When the band of the twist of NH2 bonded to Hf and Si (mixed with the rock of NH2 bonded to Hf and Si; the lower in wavenumber of 2 such; one mode per cell) at the reacting site before the step N-H* + N-Hf(NH2)3* → (N)2Hf(NH2)2* + NH3 (earlier: HfCl4 binds at N-H and loses Cl as HCl, then NH3 replaces the grafted group's Cl with NH2, releasing HCl (three times)) on (0001) surface of β-Si3N4 bearing 6.0 NH2 and 6.0 NH per square nanometer (slab model with a cell area of 1.5 nm²) is calculated with r2SCAN+rVV10, the relative weight of the specified vibration in the band is 49 %.
We ran r2SCAN on B migration by the interstitial mechanism in Ti2CN [I41/amd] (at the highest saddle for diffusion in three dimensions, B next to 1 N and 1 C) (remark: rough, from a coarse k-mesh) and found that its defect relaxation volume is 10.7 Å^3.
We ran HSE06 ΔSCF on r2SCAN geometries on an O atom (neighbours Ga at 1.84 Å (which has 4 O), Ga at 1.89 Å (4 O), Ga at 1.96 Å (4 O); 1.68 Å from the defect) at an O vacancy holding two H (charge 0; as two H on metals; the missing O was bonded to 3 Ga; nearest metals Ga at 1.7 Å, Ga at 1.9 Å, Ga at 2.0 Å, Ga at 3.2 Å and Zn at 3.2 Å) in Ga-Zn-O in the amorphous phase (Ga:Zn at. ratio 5:1) (remark: not checked against measurements; a learned potential made the glass; includes a lasting rearrangement of the glass) and found that its O 1s chemical shift in binding energy, referenced to the average of all O sites in the defect-free film is 1.08 eV.
When interstitial H atom in the vicinity of the a-HfO2/a-In2O3 interface (depth of 2.3 Å in amorphous In2O3 from interface 1, 1 O neighbor(s) in charge state +1, 2 In neighbor(s) in charge state -1) is calculated with HSE06 (remark: one site in one model; shallow levels aren't counted; includes a wider rearrangement of the stack), the charge state stable throughout the band gap of amorphous In2O3 is 1 e.
When an ordered monolayer of the aminosilane C10H17NSi (O-H* + R-SiMe2(NMe2) → O-SiMe2R* + HNMe2, R = phenyl) on 4H-SiC (0001) bearing a single OH on each uppermost Si atom is calculated with r2SCAN+rVV10 on rev-vdW-DF2 geometries (remark: this kind of calculation missed its lab check; on the hexagonally stacked one of this polytype's two terraces; at one density or more, the reference surface relaxed to a lower form), the coverage Γ of lowest E per molecule (tested at 2.04, 2.44 and 3.05) is 2.04 molecules/nm².
We ran PBEsol ΔSCF on r2SCAN+rVV10 geometries on a surface Ti atom (bonded to 8 Si, and to Cl and Mo of the adsorbate; level with the adsorbate-free surface's top heavy atom; one of 2 alike) beside intact adsorbed MoCl5 on clean C54-TiSi2(001) (surface coverage 0.64 nm⁻²) (remark: its lab check passed, but had no case like this; the thin slab distorts; the surface is metastable, as it has a lower form; at best metastable, as a reacted form is lower) and found that its ΔBE(Ti 2p3/2) vs. the substrate peak is 0.63 eV.
When a random O atom in amorphous indium gallium zinc oxide with an atomic ratio of In:Ga:Zn = 4:2:3 (defectless) is calculated with LAK with a full core hole on r2SCAN geometries (remark: such values missed their lab check; a learned potential made the glass), the centre of gravity of the oxygen K-edge X-ray absorption from 528 to 548 eV, with 1 eV broadening and the energy scale set by the measured ZnO peak, smallest of 48 site values is 538.03 eV, the spectral centre of mass of the O K-edge absorption (528 to 548 eV, 1 eV smearing, calibrated using the measured peak of ZnO, maximum among 48 sites) is 538.98 eV, the 1σ scatter in the centre of gravity of the oxygen K-edge absorption among 48 sites is 0.23 eV, the O K-edge XAS centroid (528–548 eV, 1 eV broadening, calibrated to the measured ZnO peak), averaged over the 4 sites bonded to 2 In and 1 Ga is 538.41 eV and the O K-edge XAS centroid (528–548 eV, 1 eV broadening, calibrated to the measured ZnO peak), averaged over the 4 sites bonded to 2 In and 1 Zn is 538.42 eV.
When SiHCl3 adsorbed on Si-terminated tetragonal MoSi2(112) precovered with 3.6 (Cp) per nm² (periodic surface cell of 1.65 square nanometres) is calculated with rev-vdW-DF2 (remark: this method missed its lab check on clean surfaces; the search may have missed a lower arrangement of the layer; the clean surface's cell may differ in width), the change in adsorption energy relative to the clean surface (positive = weaker binding) is 0.05 eV.
We ran ωB97M-V/SMD//B3LYP-D4 on Ge–O bond cleavage of the Ge(GeH3)(OH)2–OGeH3 cluster (native GeOx model) by H3PO4 in water (explicit solvation by 3 further H2O, 1 mol dm⁻³ etchant, by an associative mechanism) (remark: this method missed its lab check) and found that its G(reactant complex) − G(separated reactants) at 25 °C is 6.8 kJ mol⁻¹, its free energy of TS1 (Ge–O formation with H transfer) relative to the isolated reactants at 25 °C is 47.7 kJ mol⁻¹, its ΔG(INT) vs. separated reactants (adduct, 25 °C) is 26.6 kJ mol⁻¹ and its G_rel of the product complex (25 °C, reference: infinitely separated reactants) is 15.6 kJ mol⁻¹.
When a Si dangling bond (backed by two C and one N) with added SH near the interface of nitrided SiO2 on 4H-SiC(11-20) (0.7 Å on the 4H-SiC side of interface 2) is calculated with HISS (remark: one site in one model; one charge is only metastable; a lower structure may be missing; the same calculation in HSE06 missed its lab check), the position of the +1/0 charge transition level relative to the valence-band maximum of 4H-SiC is -0.35 eV.
When a Zn atom (bonded to 4 O; 3.37 Å from the defect) at interstitial H (charge -1; as a hydroxyl; nearest metals In at 2.6 Å, In at 3.0 Å, In at 3.0 Å, In at 3.3 Å and In at 3.3 Å) in In-Zn-O in the amorphous phase (In:Zn at. ratio 5:1) is calculated with r2SCAN (remark: not checked against measurements; a learned potential made the glass; the structure isn't a minimum in HSE06; it may ionize in a larger cell; metals trap two of the electrons, and in HSE06 such forms are almost never as stable as charge +1; includes a lasting rearrangement of the glass; without the cell's charged background, about 0.2 eV higher per unit of positive charge; with the core hole its sign may differ), the Zn 1s binding energy shift in the initial-state approximation, relative to the Zn mean in the pristine film is 0.21 eV and the defect-induced initial-state shift in the Zn 1s binding energy of the same atom is 0.11 eV.
We ran r2SCAN on HSE06 geometries on manganese incorporated on the lanthanum sublattice in A-type lanthana (+1 charge state, S = 3/2, symmetry close to Cs) (remark: this charge is never the stable one) and found that its sum of La atomic spin populations is 0.04 electrons, its sum of Mn atomic spin populations is 2.65 electrons and its sum of O atomic spin populations is 0.31 electrons.
When the nitrogen–titanium complex (N_O–Ti_In) in bixbyite indium(III) oxide [Ia-3] (charge +3, spin 1/2, on the In site with 6 O at a mean 2.19 Å, about C1 symmetry, nucleus: N with 1 O at 1.34 Å, 1 Ti at 1.97 Å and 1 In at 2.52 Å, part of the defect and with the most spin) is calculated with DD-PBE0 on HSE06 geometries, the ¹⁴N Fermi contact hyperfine constant is 21.2 MHz, the ¹⁴N dipolar HFCC A_dip (A∥ = A_iso + 2A_dip) is 32.2 MHz, the ¹⁴N quadrupole coupling constant e²qQ/h is -5.42 MHz and the site spin magnetisation (Voronoi-cell integration) is 0.647 electrons.
We ran RPBE on a near-interface Si dangling bond with one Ge and two Si back-bonds at SiO2-covered Si0.75Ge0.25(110) strained to Si (0.8 Å into the Si0.75Ge0.25 from interface 2, total charge 0, reaction: Si-H → bare Si + H in a nearby bond) (remark: one path at one site in one model; the products have a lower arrangement; the same calculation in HSE06 missed its lab check) and found that its ΔE_rxn is 1.90 eV.
We ran ωB97M-V/SMD//B3LYP-D4 with 12 explicit outer waters and a learned potential's vibrations on the aqueous conversion of [Ce(C2O4)2(OH)(H2O)4]²⁻ (capped square antiprismatic, doublet, ligand bound by 4 carboxyl O) to [Ce(C2O4)2(OH)(H2O)2]²⁻ (capped trigonal prismatic, doublet, ligand bound by 4 carboxyl O) (balanced by liquid water; ligand, in any protonation state: oxalate) (remark: not checked against measurements; unsure by about 10 kJ/mol) and found that its standard free energy change ΔG° at 25 °C is 29.0 kJ mol⁻¹.
We ran ωB97M-V/SMD//B3LYP-D4 on Si–O bond cleavage by aqueous HF2⁻ in the low-k organosilicate cluster model Si(CH3)F2-OSiH3 (explicit solvation by 3 further H2O, 1 mol dm⁻³ etchant, by an associative mechanism) (remark: this method missed its lab check; the vibrations don't confirm a saddle) and found that its Gibbs energy ΔG of transition state 2 (transfer of hydrogen) relative to the infinitely separated reactants at 25 °C is 38.6 kJ mol⁻¹ and its relative Gibbs energy of TS3 (Si-O scission, 25 °C, separated reactants = 0) is 49.1 kJ mol⁻¹.
When the gas-phase ligand exchange Zr(C2H5)Cl3 + Zn(C2H5)2 → Zr(C2H5)2Cl2 + Zn(C2H5)Cl is calculated with r2SCAN-D4//ωB97X-D3(BJ) (remark: not checked against measurements), the molar reaction enthalpy Δ_rH at T = 298 K is 37.1 kJ mol⁻¹.
When a Zn atom (neighbours O at 1.96, 1.99, 2.04 and 2.07 Å; nearest metal Ga at 2.62 Å; 3.15 Å from the defect) at an O vacancy holding one H (charge 0; as H on metal; the missing O was bonded to 3 In; nearest metals In at 2.0 Å, In at 2.1 Å, Ga at 2.4 Å, In at 2.6 Å and Ga at 3.1 Å) in amorphous In-Ga-Zn oxide (In:Ga:Zn = 2:3:1) is calculated with HSE06 on r2SCAN geometries (remark: a learned potential made the glass; it may ionize in a larger cell; this form is never the stable one in HSE06), the l = 0 component of the spin population in the atom's PAW augmentation sphere is 0.015 electrons, the p-projected spin density integrated over the atomic PAW sphere is 0.024 electrons and the net spin of d character in the atom's projector augmented-wave sphere is 0.026 electrons.
We ran BEEF-vdW on rescaled rev-vdW-DF2 geometries on substitutional Rh on one Si site 1.9 Å below the Si-terminated NbSi2(10-12) surface (remark: the same calculation in rev-vdW-DF2 missed its lab check on pure metals) and found that its formation energy of substitutional Rh on the Si site (referenced to the elemental solids) is 0.91 eV and its E_seg (vs. equivalent site 4.1 Å deep, negative when this site is preferred) is -0.48 eV.
When an O atom (bonded to 3 Ga at 1.82 to 1.98 Å; 4.4 Å from the defect's centre; 5.9 Å into the β-Ga2O3 from the interface) at an O vacancy with added 2 H (charge +4; 2.5 Å into the β-Ga2O3 from the interface) in a stack of amorphous Al2O3 on β-Ga2O3(-201) is calculated with r2SCAN ΔSCF on HSE06 geometries (remark: atoms' shifts narrowly missed their lab check; one small model of the interface; the glass has partly ordered; includes a wider rearrangement of the stack; atoms move off their sites; the passivant doesn't stay bonded at the defect), the O 1s binding energy shift with respect to the same atom without the defect is 0.72 eV.
When the reaction Si-O + HBr → Si-Br + H-O of one molecule with one Si-O bond in amorphous SiO2 of ordinary density, built by bond switching (at one 1.63 Å bond picked for a low product, with the attacked Si bonded to 4 O, and the leaving O to 2 Si at an angle of 133° to the bond) is calculated with r2SCAN on r2SCAN+rVV10 geometries (remark: the same calculation in r2SCAN+rVV10 missed its lab check on reaction energies; the glass is a bond-switching model), the product-state energy with the free molecule plus empty glass as the zero of energy (negative = more stable) is 0.17 eV.
When the oxidative addition [Ir(Me-amd)(CO)2] + CH3OH → [IrH(Me-amd)(CH3O)(CO)2] in the gas phase (Me-amd: N,N'-dimethylacetamidinate) is calculated with transition-state theory with Eckart tunneling on r2SCAN-D4//ωB97X-D3(BJ) (remark: the same calculation in ωB97M-V missed its lab check on rates; may be far slower at low pressure), the decadic logarithm of the reaction rate constant in cm³ per molecule per second at 100 °C in the high-pressure limit is -31.9, the decadic logarithm of the reaction rate constant in cm³ per molecule per second at 200 °C in the high-pressure limit is -28.4, the decadic logarithm of the reaction rate constant in cm³ per molecule per second at 300 °C in the high-pressure limit is -26.0 and the decadic logarithm of the reaction rate constant in cm³ per molecule per second at 400 °C in the high-pressure limit is -24.3.
We ran binary-encounter-Bethe (BEB) theory on G0W0 levels//ωB97X-D3(BJ) on gaseous RhI3 (name: rhodium triiodide) (remark: not checked against measurements; a ground state's spin is unsure) and found that its electron-impact TICS at 10 eV is 0.741 Å², its electron-impact TICS at 12 eV is 2.99 Å², its electron-impact TICS at 15 eV is 7.30 Å², its electron-impact TICS at 20 eV is 12.6 Å², its electron-impact TICS at 30 eV is 18.9 Å² and its electron-impact TICS at 50 eV is 22.6 Å².
When the indium–indium complex (In_Si–In_Si) in c-silicon (M_tot = 0 μ_B at q = 0, M_tot = 1 μ_B at q = -1) is calculated with DD-r2SCAN (remark: such values missed their lab check), the vertical luminescence energy for conduction-band electron capture, initial defect charge 0 is 0.22 eV, the E_opt (vertical), electron photoionization to the conduction band from charge -1 is 0.56 eV, the E_em for hole capture at q = -1 (vertical, if radiative) is 0.58 eV and the vertical excitation energy from the VBM to the defect level, initial charge state 0 is 0.93 eV.